DFT results

## zinc blende SiC, neutral carbon antisite on the silicon site (CSi), 54-atom cell
HSE06@PBE results
calculated widest gap near the Fermi level: 2.273 eV
calculated gap between filled and empty levels: 2.273 eV
lab value: undoped SiC (β (cubic, diamond-type), F-43m): band gap = 2.2 eV